DFT results

crystal & space group & case & method & remark & result \\
\hline
Sc3AgAl3Ge2 & P31m, #157 & neutral aluminum-site vacancy, 27 atoms/cell & GGA-PBEsol & - & density of states within about 0.4 eV of the Fermi level 0.509 states/eV per atom \\
BaSrRu2O6 & Imm2, #44 & - & LDA & - & density of states within about 0.4 eV of the Fermi level 0.733 states/eV per atom; spin polarisation near the Fermi level -1.76 %; largest spin moment on one atom 0.613 μB \\
PdCu4 & P42/m & Zn substituting for Cu (site 2 of 4), 1 in 32 & MS1 & - & density of states within about 0.4 eV of the Fermi level 0.315 states/eV per atom \\
Si6CGe5 & Pm & neutral Ge vacancy (site 5 of 5), 24-atom cell & r²SCAN & - & density of states within about 0.4 eV of the Fermi level 0.169 states/eV per atom \\
B2 TiRu & Pm-3m & Be substituting for Ru, 1 in 16 & r²SCAN & - & density of states within about 0.4 eV of the Fermi level 0.284 states/eV per atom \\
NbCoAl5 & P4/mmm, #123 & iridium replacing cobalt, 1 of 4 replaced & HSE & - & density of states within about 0.4 eV of the Fermi level 0.370 states/eV per atom \\
purple plague (AuAl2) & Fm-3m & Na substituting for Al, 1 in 32 & r2SCAN+SOC & doubtful & density of states within about 0.4 eV of the Fermi level 0.313 states/eV per atom \\
Ga2SnBi2 & I4/mmm, #139 & lead replacing tin, 1 of 5 replaced & HSE & - & density of states within about 0.4 eV of the Fermi level 0.480 states/eV per atom \\